First-principles data

According to HSE06 on r2SCAN geometries, Pmc21 MgZnO2 doped with 1.3×10^21 cm^-3 F on O sites (3.12% substitution) (ordered alloy, periodic array of neutral dopants, site beside 2 Mg and 2 Zn, at the undoped r2SCAN lattice, site symmetry m, no spin-orbit coupling) (remark: not checked against measurements; another form is close in energy, and other methods may prefer it) has a ratio of doped to pristine band group velocity at the Fermi level, with supercell folding corrected for of 1.01, a spectral weight of the band crossing E_F after unfolding of 97 %, a F-projected weight of the band at E_F of 1.5 % and a host band weight on the substitution site before doping (at the Fermi surface) of 2.0 %.

At the HSE06 on r2SCAN geometries level, an O atom (bonded to 3 In; 2.94 Å from the defect) at an O vacancy holding two H (charge 0; as two H on metals; the missing O was bonded to 3 In and 1 Ga; nearest metals Ga at 1.9 Å, In at 2.3 Å, In at 2.4 Å, In at 2.8 Å and Zn at 3.3 Å) in amorphous InGaZnO4 of low density (5.53 g/cm³) (remark: such values missed their lab check; a learned potential made the glass; includes a lasting rearrangement of the glass) shows a NQCC C_Q for ¹⁷O of 5.81 MHz.

At the r²SCAN level, Mg on B's site next to interstitial H in BN (space group F-43m) (charge -2, Cs symmetry, local vibrational mode: the highest of 3, mainly a stretch of B-H) (remark: rough, as the stretch pulls hard on its neighbours) shows a deuterium isotopic shift Δν in the harmonic approximation (D substituted for the defect H) of -785.9 cm-1, a harmonic frequency ratio r = ω(H)/ω(D) for deuterium substitution of the defect's hydrogen of 1.384 and a Δω_harm (¹¹B → ¹⁰B, one B at 1.16 Å from the defect H atom) of 4.6 cm-1.

At the RPBE//rev-vdW-DF2 level, the reaction RhCp(CO)2* + O* → Rh(CO)2* + cyclo[CH(O)CHCHCHCH]* on Rh(211) (remark: a bond is so stretched that an adsorbate may be little more than its pieces; the barrier may be far too high, as the path may not begin at the reactant's lowest pose) shows an energy barrier measured from the isolated adsorbed reactants of 1.95 eV.

According to LAK on r2SCAN geometries, a Zn atom (with a share of the trapped electrons; neighbours O at 1.99, 2.01 and 2.09 Å; nearest metal Ga at 2.40 Å; 1.73 Å from the defect) at an O vacancy (charge 0; the missing O was bonded to 1 Ga and 3 Zn; nearest metals Ga at 1.4 Å, Zn at 1.7 Å, Zn at 2.0 Å, Zn at 2.3 Å and Zn at 3.4 Å) in amorphous Ga-Zn oxide (Ga:Zn = 1:5) (remark: such values missed their lab check; a learned potential made the glass; the sign means little, as η is near 1) has a nuclear quadrupole coupling constant C_Q of ⁶⁷Zn of -16.0 MHz and a quadrupolar asymmetry parameter η_Q of 0.91.

According to r²SCAN, a •In≡As2O dangling bond with an added Cl, near the Al2O3/InAs(001) interface with In termination (0.5 Å deep in InAs, measured from interface 2, its cation-terminated (001) bottom face adjoining Al2O3) (remark: one site in one model; a nearby site is lower; a lower state of another sort isn't counted; the site was built around H, so may be tight; a lower structure may be missing; includes a wider rearrangement of the stack; not checked against measurements) has an energy change upon passivation, with atoms supplied by or released as Cl2 molecules and the Fermi energy at the center of the InAs bandgap (negative when exothermic) of -0.66 eV and a passivation energy ΔE_pass with HCl as precursor and 1/2 H2 as by-product (negative = exothermic), E_F at midgap of InAs of 0.31 eV.

According to HSE06, a N–Cu defect pair (N(O)–Cu(i)) in monoclinic HfO2 (space group P2_1/c, No. 14) (charge +1, spin 1/2, on the O site with 3 Hf at a mean 2.08 Å, about C1 symmetry, nucleus: Hf with 7 O at 2.04 to 2.23 Å and 1 Cu at 2.54 Å, 2.54 Å from the atom with the most spin) has a N↑ − N↓ in the atom's Voronoi cell of -0.005 electrons and a N_d↑ − N_d↓ in the atom's PAW sphere of -0.004 electrons.

At the r2SCAN+rVV10 on rev-vdW-DF2 geometries level, an ordered monolayer of the alkyne C8H6 (Ge-H* + R-C≡CH → Ge-CH=CHR*, R = phenyl) on H-terminated Ge(111) (one H per surface Ge atom) (coverage 3.61 molecules nm⁻², 2 per surface cell) (remark: not checked against measurements) shows a ΔE_rxn per molecule (vs uncoated surface + gas, negative if favourable) of -2.37 eV.

According to r²SCAN, substitutional Si on the Ru site at the RuAl(110)/Ti(0001) coincidence interface (lowest-energy site, 1 solute per 1.26 nm², 10:18 coincidence of surface cells, 5.3° rotation, Ti strained -2.2% and -4.2%) (remark: an idealized interface, with no sites tried inside the Ti) has a nearest Ru neighbour distance from the Si solute of 2.55 Å, a nearest Al neighbour distance from the Si solute of 2.56 Å, a Q_Bader(Si solute) of -0.85 e and an atomic volume of the Si solute (Voronoi) of 14.0 Å3.

According to r2SCAN on PBEsol geometries, randomly placed Mg atoms on Ru sites in RuAl (space group Pm-3m) (11.8 per 100 lattice sites, or 24% of the Ru sites) has an electronic density of states at the Fermi energy, N(E_F) of 0.31 states/(eV atom).

According to PBEsol, a (221)-oriented surface of cubic Ni (space group Fm-3m, No. 225) (non-reconstructed, misoriented from the (111) plane) (remark: not checked against measurements) has a work function of 4.9 eV. In the lab, Ni (fcc, Fm-3m) shows a work function of 5.15 eV.

According to r2SCAN with HSE06 band edges, Sc replacing In (Sc(In)) in cubic ordered In0.25Al0.75P (space group P-43m, No. 215) (atomically ordered alloy, growth limit most favourable to defect formation, scandium and indium chemical potentials of -2.64 and 0 eV, respectively, measured from the elements) (remark: the defect may not keep this charge in a larger cell; not checked against measurements) has a defect formation energy ΔH_D,q (q = -2, E_F = E_V) of 7.31 eV.

At the r2SCAN+rVV10 level, a short-circuited metal-insulator-metal stack (metal: Cu(111), insulator: wurtzite Al0.86B0.14N(0001)) (fcc copper constrained to the film's in-plane cell, ordered alloy 8 cationic layers thick with minority cations along zigzag chains, one domain, sharp interfaces, polarization directed away from the electrode next to the first layer) (remark: not checked against measurements; the electrode is strained by up to 6.1%) shows an out-of-plane component of the cation–anion relative polar displacement for cation layer 1 of 0.54 Å, an out-of-plane component of the cation–anion relative polar displacement for cation layer 2 of 0.55 Å, an out-of-plane component of the cation–anion relative polar displacement for cation layer 3 of 0.55 Å, an out-of-plane component of the cation–anion relative polar displacement for cation layer 4 of 0.55 Å, an out-of-plane component of the cation–anion relative polar displacement for cation layer 5 of 0.55 Å and an out-of-plane component of the cation–anion relative polar displacement for cation layer 6 of 0.55 Å.

At the r2SCAN+rVV10//rev-vdW-DF2 level, the reaction Ti(N(CH3)2)4(g) + 3 AlH3(N(CH3)3)(g) → Al3Ti(s) + 3 N(CH3)3(g) + 4 CH3NCH2(g) + 13/2 H2(g) (remark: this method missed its lab check, putting depositions too far uphill) shows a reaction energy (electronic) of 5.62 eV, a reaction free energy ΔG(T = 200 °C, p_i = 1 bar for each gas) of -1.08 eV, a reaction free energy ΔG(T = 300 °C, p_i = 1 bar for each gas) of -2.29 eV and a reaction free energy ΔG(T = 400 °C, p_i = 1 bar for each gas) of -3.52 eV.

According to HSE06 on r2SCAN geometries, an O atom (bonded to 4 In; to 3 In without the defect; 3.26 Å from the defect) at an O vacancy with one H 3.6 Å away (charge -1; as H on metal; the missing O was bonded to 3 In and 1 Ga; the metals nearest to the vacant site are Ga at 1.3 Å, In at 1.7 Å, In at 2.6 Å, In at 2.6 Å and In at 3.7 Å) in amorphous In-Ga oxide (In:Ga = 3:1) (remark: such values missed their lab check; a learned potential made the glass; metals trap two of the electrons, and in HSE06 such forms are almost never as stable as charge +1) has a NQCC C_Q for ¹⁷O of -3.07 MHz.

According to r²SCAN, Hf0.5Zr0.5O2:La (Pca2₁, 12.5% cation-site substitution, 3.12% of O sites vacant for charge balance) (epitaxially strained to the (001) plane of the polar phase at -2% biaxial strain, in its own lowest-energy orientation, single Hf14Zr14La4O62 SQS) (remark: not checked against measurements) has an energy difference with respect to the film in the monoclinic phase of -20.6 meV per formula unit.

At the LAK on r2SCAN geometries level, an O atom (bonded to 3 Ga; 3.16 Å from the defect) at an O vacancy (charge 0; the missing O was bonded to 3 Ga; nearest metals Ga at 1.5 Å, Ga at 1.5 Å, Ga at 3.4 Å, Ga at 3.7 Å and Ga at 3.7 Å) in amorphous indium gallium oxide with an atomic In:Ga ratio of 1:5 (remark: such values missed their lab check; a learned potential made the glass; includes a lasting rearrangement of the glass) shows a NQCC C_Q for ¹⁷O of 6.24 MHz.

According to harmonic transition-state theory on optB88-vdW//rev-vdW-DF2, the reaction Ir(MeCp)(cod)* → Ir(cyclo[C(CH2)CHCHCHCH])(cod)* + H* on Ir(211) precovered with 7.7 O per nm² (1.82 nm² cell, cod: 1,5-cyclooctadiene) (remark: the same calculation in rev-vdW-DF2 missed its lab check on clean surfaces' barriers; may be too fast, as any rise to the separated fragments isn't counted) has a log10(reaction probability per collision from the gas) at 300 °C, site blocking by the layer ignored of 0.0.

At the r2SCAN+rVV10 level, one He atom in In2O3 (amorphous) (at one cell's bottleneck, in a ring of 3 In and 3 O atoms, centred 1.82 Å from the nearest atom of the undisturbed glass, closest contact He to O 2.03 Å, at the transition state) (remark: a learned potential made the glass) shows a net charge on the He atom by Bader partitioning of -0.05 e, a max. atomic displ. (host atoms) of 0.33 Å and a glass strain energy of 0.31 eV.

According to rev-vdW-DF2//r2SCAN+rVV10, the reaction OH* + MeSO3H → O3SMe* + H2O (surface group's replacement) on hydroxylated anatase TiO2(001) (4.7 terminal OH nm⁻²) (1.28 nm² surface cell) (remark: not checked against measurements; a higher saddle may lie on the way; the saddle covers only a later part of the step; the saddle covers only part of the step) has an energy barrier of the reverse surface reaction, from adsorbed products of 0.08 eV.

At the LC-ωPBE level, a threefold-coordinated Ga atom with one dangling bond and three N neighbours, near the interface between SiO2 and the polar faces of Al0.25Ga0.75N (0.6 Å into the Al0.25Ga0.75N from interface 1, the metal face, (0001), of Al0.25Ga0.75N against SiO2, total charge 0, reaction: Ga• + HF → Ga-F + H) (remark: one path at one site in one model; not checked against measurements) shows a reaction energy for infinitely separated reactants and products of 0.42 eV.

At the HSE06 ΔSCF level, an added Br atom (bonded to 1 Si at 2.19 Å; 1.0 Å into the amorphous SiO2 from the interface) at a Si dangling bond (backed by two N and one O) with added Br (charge 0; 0.2 Å into the amorphous SiO2 from the interface) in a stack of SiO2 film on Si3N4 (remark: atoms' shifts narrowly missed their lab check; one small model of the interface) shows a Br 3d5/2 peak position (binding energy, amorphous Si3N4 VBM at zero, calibrated to one experimental peak) of 67.83 eV.

At the r²SCAN level, an O atom (bonded to 1 In, 1 Ga and 2 Zn at 1.83 to 2.21 Å) in a-In–Ga–Zn–O with cation ratio In:Ga:Zn = 3:2:1 (defect-free quenched configuration #8) (remark: such values missed their lab check; a learned potential made the glass) shows a NQCC C_Q for ¹⁷O of -4.08 MHz and a quadrupolar asymmetry parameter η_Q of 0.19.

According to r²SCAN, an O atom (bonded to 4 Zn; 2.98 Å from the defect) at interstitial H (charge +1; as a hydroxyl; nearest metals Zn at 2.4 Å, Ga at 2.4 Å, Zn at 2.6 Å, In at 2.7 Å and Ga at 2.8 Å) in amorphous In-Ga-Zn oxide (In:Ga:Zn = 1:1:4) (remark: not checked against measurements; a learned potential made the glass; includes a lasting rearrangement of the glass; without the cell's charged background, about 0.2 eV higher per unit of positive charge; with the core hole its sign may differ) has an O 1s BE shift (initial state only) vs. mean O BE of the defect-free film of 0.56 eV and a defect-induced initial-state shift in the O 1s binding energy of the same atom of 0.07 eV.